Computed values

Crystal, Space group, System, Theory, Remark, Result
monoclinic ZrO2, P21/c, "Cl on O's site next to Y on Zr's site, charge -1, spin 1/2, on the O site with 3 Zr at a mean 2.09 Å, about C1 symmetry, nucleus: Cl with 2 Zr at 2.44 to 2.46 Å, 3 O at 2.62 to 2.75 Å and 1 Y at 2.67 Å, part of the defect, 2.46 Å from the atom with the most spin", DFT-HSE06, -, spin density integrated over the atom's Voronoi cell 0.014 electrons; site-projected net spin of p character (PAW sphere) -0.003 electrons; d-projected spin magnetization within the atom's PAW sphere 0.004 electrons
4H-SiC, P6₃mc, "Ge_Si-Be_Si pair, 4H polytype, charge -1, spin 1/2, on the hexagonal site of Si and the hexagonal site of Si, about C1 symmetry, nucleus: Si with 4 C at 1.85 to 1.90 Å, 1.85 Å from the atom with the most spin, mean of 2 alike", DD-PBE0 on HSE06 geometries, -, spin density integrated over the atom's Voronoi cell 0.005 electrons
sapphire (Al₂O₃), -, "Y_Al-Cl_O pair, charge +2, spin 1/2, about C1 symmetry, nucleus: Cl with 3 Al at 2.15 to 2.25 Å and 1 Y at 2.55 Å, part of the defect, 6.12 Å from the atom with the most spin", r2SCAN on HSE06 geometries, -, spin density integrated over the atom's Voronoi cell 0.004 electrons
monoclinic HfO2, P21/c, "C on O's site next to Ta on Hf's site, charge +2, spin 1/2, on the O site with 3 Hf at a mean 2.08 Å, about C1 symmetry, nucleus: Ta with 6 O at 1.98 to 2.19 Å and 1 C at 2.05 Å, part of the defect, 2.05 Å from the atom with the most spin", DFT-HSE06, -, spin density integrated over the atom's Voronoi cell 0.047 electrons; atomic s spin population ρs (PAW sphere) 0.007 electrons; site-projected net spin of p character (PAW sphere) 0.001 electrons; d-projected spin magnetization within the atom's PAW sphere 0.040 electrons; f-electron spin density integrated over the atomic PAW sphere 0.005 electrons
diamond-cubic Ge, Fd3̄m, "Cu_Ge defect, at the measured lattice, charge -1, spin 1, about C3v symmetry, nucleus: Ge with 1 Cu at 2.35 Å and 3 Ge at 2.44 to 2.46 Å, 2.35 Å from the atom with the most spin, mean of 3 alike", PBEsol on HSE06 geometries, the ground state is unsure; probably depends on the cell's size; sensitive to the k-mesh, spin density integrated over the atom's Voronoi cell 0.119 electrons
hexagonal La₂O₃, P3̄m1, "Co_La defect, charge 0, spin 2, about Cs symmetry, nucleus: La with 7 O at 2.37 to 2.83 Å, 3.95 Å from the atom with the most spin, mean of 2 alike", PBEsol on HSE06 geometries, -, spin density integrated over the atom's Voronoi cell 0.007 electrons
rutile TiO₂, -, "F_O-F_O pair, charge 0, spin 1, about C2 symmetry, nucleus: Ti with 6 O at 1.87 to 2.03 Å, 2.87 Å from the atom with the most spin, mean of 2 alike", r2SCAN on HSE06 geometries, -, spin density integrated over the atom's Voronoi cell 0.108 electrons
wurtzite AlN, P6₃mc, "Zr_Al-Y_Al pair, charge 0, spin 1/2, about Cs symmetry, nucleus: Zr with 5 N at 2.05 to 2.72 Å, part of the defect and with the most spin", PBEsol on HSE06 geometries, -, spin density integrated over the atom's Voronoi cell 0.446 electrons